{"formula": "reaction Ir(EtCp)(chd)* + O* → Ir(EtCp)* + cyclo[CH(O)CHCH2CH2CHCH]* on Ir(211) precovered with 7.7 O per nm²", "case": "1.82 nm² cell, chd: 1,3-cyclohexadiene", "xc": "harmonic transition-state theory on r2SCAN+rVV10//rev-vdW-DF2", "remark": "the same calculation in rev-vdW-DF2 missed its lab check on clean surfaces' barriers; an adsorbate's ring lies on the surface, and has nearly left its metal; the barrier may be too high, as the path starts above the reactants' lowest state; the path may rise further; only an estimate, as no saddle converged; may be too fast, as any rise to the separated fragments isn't counted; further bonds break past the saddle", "log10 of the forward rate constant in s⁻¹ at 200 °C, per site at unit coverages": -25.7, "log10 of the forward rate constant in s⁻¹ at 300 °C, per site at unit coverages": -18.4, "log10 of the forward rate constant in s⁻¹ at 400 °C, per site at unit coverages": -13.2}
{"formula": "reaction Ti(CH3)2Cp2* → Ti(CH3)Cp2* + CH3* on Si-terminated C54-TiSi2(111) precovered with 17.6 Ti per nm²", "case": "periodic surface cell of 1.82 square nanometres", "xc": "harmonic transition-state theory on RPBE//rev-vdW-DF2", "remark": "the program warned about an electronic state; it may split as it lands; a lower path, on which other bonds change too, may exist; only an estimate, as no saddle converged; may be too fast, as any rise to the separated fragments isn't counted", "decadic logarithm of the forward rate coefficient in s⁻¹ at 200 °C": 10.9, "decadic logarithm of the forward rate coefficient in s⁻¹ at 300 °C": 11.6, "decadic logarithm of the forward rate coefficient in s⁻¹ at 400 °C": 12.0}
{"formula": "elementary step CH3OH* → CH3* + OH* over Mo(110) in the presence of 2.7 preadsorbed CH2CHCH2 species per nm²", "case": "periodic surface cell of 1.12 square nanometres", "xc": "harmonic transition-state theory on RPBE//rev-vdW-DF2", "remark": "only an estimate, as no saddle converged", "decadic logarithm of the forward rate coefficient in s⁻¹ at 200 °C": 5.9, "decadic logarithm of the forward rate coefficient in s⁻¹ at 300 °C": 7.3, "decadic logarithm of the forward rate coefficient in s⁻¹ at 400 °C": 8.4, "log10 kb (s⁻¹ per site, unit coverages) at 300 °C": -5.2}
{"formula": "Si2Cl6* → SiCl2SiCl3* + Cl* on F-precovered, Si-terminated Mo3Si(110) (14.8 F/nm²)", "case": "periodic surface cell of 1.35 square nanometres", "xc": "harmonic transition-state theory on rev-vdW-DF2", "remark": "this method missed its lab check on clean surfaces' barriers; the surface itself rearranges; the layer rearranges into a lower form than its reference; the layer has a lower arrangement that the search missed; counts from the reactant's rearranged layer; the top may be too high, as its layer is in a higher form than the reactant's; may include a further rebuilding of the surface; a lower path may have been missed; may be too fast, as any rise to the separated fragments isn't counted", "decadic logarithm of the forward rate coefficient in s⁻¹ at 200 °C": -14.1, "decadic logarithm of the forward rate coefficient in s⁻¹ at 300 °C": -9.6, "decadic logarithm of the forward rate coefficient in s⁻¹ at 400 °C": -6.5}
{"formula": "SiH2Cl2* → SiHCl2* + H* on the Si-terminated tetragonal WSi2(112) surface with 4.8 CH3/nm² preadsorbed", "case": "periodic surface cell of 1.24 square nanometres", "xc": "harmonic transition-state theory on rev-vdW-DF2", "remark": "this method missed its lab check on clean surfaces' barriers; the surface itself rearranges; the saddle is mainly another motion than the bond's breaking", "decadic logarithm of the forward rate coefficient in s⁻¹ at 200 °C": 1.4, "decadic logarithm of the forward rate coefficient in s⁻¹ at 300 °C": 3.1, "decadic logarithm of the forward rate coefficient in s⁻¹ at 400 °C": 4.3, "log10(reaction probability per collision from the gas) at 300 °C, site blocking by the layer ignored": -10.8}
{"formula": "reaction Al(CH3CH(CH2)CH3)Cl2* → AlCl2* + CH3CH(CH2)CH3* on Al/Cu-terminated η2-CuAl(001) (axes b < c < a)", "xc": "harmonic transition-state theory on r2SCAN+rVV10//rev-vdW-DF2", "remark": "the same calculation in rev-vdW-DF2 missed its lab check on barriers", "decadic logarithm of the forward rate coefficient in s⁻¹ at 200 °C": 5.8, "decadic logarithm of the forward rate coefficient in s⁻¹ at 300 °C": 7.0, "decadic logarithm of the forward rate coefficient in s⁻¹ at 400 °C": 7.9, "log10 kb (s⁻¹ per site, unit coverages) at 300 °C": 10.0, "log10 γ at 300 °C, γ = reaction probability per gas-surface collision": 0.0}
{"formula": "the reaction RuCl* → Ru* + Cl* on Al/Ru-terminated RuAl(110)", "xc": "harmonic transition-state theory on optB88-vdW//rev-vdW-DF2", "remark": "the same calculation in rev-vdW-DF2 missed its lab check on barriers", "decadic logarithm of the forward rate coefficient in s⁻¹ at 200 °C": 6.6, "decadic logarithm of the forward rate coefficient in s⁻¹ at 300 °C": 7.6, "decadic logarithm of the forward rate coefficient in s⁻¹ at 400 °C": 8.3, "log10 kb (s⁻¹ per site, unit coverages) at 300 °C": 10.5}
{"formula": "elementary step Ru(CH2CHCHCH2)(CO)3* → Ru(CO)3* + CH2CHCHCH2* over Ru(0001) in the presence of 7.5 preadsorbed NH species per nm²", "case": "periodic surface cell of 1.59 square nanometres", "xc": "harmonic transition-state theory on optB88-vdW//rev-vdW-DF2", "remark": "the same calculation in rev-vdW-DF2 missed its lab check on clean surfaces' barriers; a ligand is bound by another atom than usual; the layer has a lower arrangement that the search missed; no saddle, and the path may rise further; may be too fast, as any rise to the separated fragments isn't counted", "decadic logarithm of the forward rate coefficient in s⁻¹ at 200 °C": 4.8, "decadic logarithm of the forward rate coefficient in s⁻¹ at 300 °C": 6.7, "decadic logarithm of the forward rate coefficient in s⁻¹ at 400 °C": 8.0}
{"formula": "the reaction RhCl(PF3)2* + Si* → Rh(PF3)2* + SiCl* on Rh(211)", "xc": "harmonic transition-state theory on RPBE//rev-vdW-DF2", "remark": "a bond is so stretched that an adsorbate may be little more than its pieces; a lower path, on which other bonds change too, may exist; the barrier may be far too high, as the path may not begin at the reactant's lowest pose", "log10 of the forward rate constant in s⁻¹ at 200 °C, per site at unit coverages": -0.6, "log10 of the forward rate constant in s⁻¹ at 300 °C, per site at unit coverages": 1.7, "log10 of the forward rate constant in s⁻¹ at 400 °C, per site at unit coverages": 3.3}
{"formula": "reaction Ni(CH2CHCH2)(Cp)* + O* → Ni(CH2CHCH2)* + cyclo[CH(O)CHCHCHCH]* on Ni(111)", "xc": "harmonic transition-state theory on RPBE//rev-vdW-DF2", "remark": "the path may rise further; a lower minimum lies just before the saddle; only an estimate, as no saddle converged", "log10 of the forward rate constant in s⁻¹ at 200 °C, per site at unit coverages": 7.7, "log10 of the forward rate constant in s⁻¹ at 300 °C, per site at unit coverages": 8.5, "log10 of the forward rate constant in s⁻¹ at 400 °C, per site at unit coverages": 9.0}
{"formula": "the reaction SiCl* → Cl* + Si* on Ni-terminated δ-Ni2Si(100) (axes b < a < c) precovered with 3.8 SiCl per nm²", "case": "1.05 nm² cell", "xc": "harmonic transition-state theory on RPBE//rev-vdW-DF2", "decadic logarithm of the forward rate coefficient in s⁻¹ at 200 °C": 4.8, "decadic logarithm of the forward rate coefficient in s⁻¹ at 300 °C": 6.2, "decadic logarithm of the forward rate coefficient in s⁻¹ at 400 °C": 7.2, "log10 kb (s⁻¹ per site, unit coverages) at 300 °C": 7.0}
{"formula": "reaction SiH3CH3* → CH3* + SiH3* on Si-terminated PtSi(011) (axes b < a < c) precovered with 3.8 CH2CHCH2 per nm²", "case": "periodic surface cell of 1.58 square nanometres", "xc": "harmonic transition-state theory on RPBE//rev-vdW-DF2", "remark": "the barrier may be too high, as the path starts above the reactants' lowest state; the reactant is unbound in this method, so this means little", "decadic logarithm of the forward rate coefficient in s⁻¹ at 200 °C": -14.6, "decadic logarithm of the forward rate coefficient in s⁻¹ at 300 °C": -10.1, "decadic logarithm of the forward rate coefficient in s⁻¹ at 400 °C": -7.0}
{"formula": "reaction Ni(Me-amd)2* → Ni(CH3NC(CH3)NCH2)(Me-amd)* + H* on Al/Ni-terminated NiAl(110) precovered with 5.5 C2H5 per nm²", "case": "1.64 nm² cell, Me-amd: N,N'-dimethylacetamidinate", "xc": "harmonic transition-state theory on r2SCAN+rVV10//rev-vdW-DF2", "remark": "the same calculation in rev-vdW-DF2 missed its lab check on clean surfaces' barriers; the layer rearranges into a lower form than its reference; the barrier may be far too high, as the path may not begin at the reactant's lowest pose; counts from the reactant's rearranged layer; the top may be too high, as its layer is in a higher form than the reactant's; the search may have missed a lower arrangement of the layer; getting through the layer probably has a higher barrier; may be too fast, as any rise to the separated fragments isn't counted", "decadic logarithm of the forward rate coefficient in s⁻¹ at 200 °C": -6.5, "decadic logarithm of the forward rate coefficient in s⁻¹ at 300 °C": -3.9, "decadic logarithm of the forward rate coefficient in s⁻¹ at 400 °C": -2.1}
{"formula": "AlI2* dissociating to AlI* + I* on Al/Cu-terminated θ-CuAl2(101)", "xc": "harmonic transition-state theory on optB88-vdW//rev-vdW-DF2", "remark": "the same calculation in rev-vdW-DF2 missed its lab check on barriers", "decadic logarithm of the forward rate coefficient in s⁻¹ at 200 °C": 9.6, "decadic logarithm of the forward rate coefficient in s⁻¹ at 300 °C": 10.1, "decadic logarithm of the forward rate coefficient in s⁻¹ at 400 °C": 10.5, "log10 kb (s⁻¹ per site, unit coverages) at 300 °C": 8.8}
{"formula": "MoI4* → MoI3* + I* on the Si-terminated tetragonal MoSi2(112) surface with 6.5 CH3/nm² preadsorbed", "case": "periodic surface cell of 1.24 square nanometres", "xc": "harmonic transition-state theory on optB88-vdW//rev-vdW-DF2", "remark": "the same calculation in rev-vdW-DF2 missed its lab check on clean surfaces' barriers; the surface itself rearranges; the layer has a lower arrangement that the search missed; the barrier may be far too high, as the path may not begin at the reactant's lowest pose; the layer rearranges into a higher form than its reference, and a lower one may exist; close to its periodic image, so may depend on the cell's size; may include a further rebuilding of the surface; getting through the layer probably has a higher barrier; may be too fast, as any rise to the separated fragments isn't counted", "decadic logarithm of the forward rate coefficient in s⁻¹ at 200 °C": -0.4, "decadic logarithm of the forward rate coefficient in s⁻¹ at 300 °C": 1.5, "decadic logarithm of the forward rate coefficient in s⁻¹ at 400 °C": 2.9}
{"formula": "reaction Zr(N(CH3)2)3(Cp)* → Zr(N(CH3)2)2(Cp)* + N(CH3)2* on Al-terminated D023-ZrAl3(110)", "xc": "harmonic transition-state theory on RPBE//rev-vdW-DF2", "remark": "the reactant is unbound in this method, so this means little", "decadic logarithm of the forward rate coefficient in s⁻¹ at 200 °C": 6.1, "decadic logarithm of the forward rate coefficient in s⁻¹ at 300 °C": 7.1, "decadic logarithm of the forward rate coefficient in s⁻¹ at 400 °C": 7.8}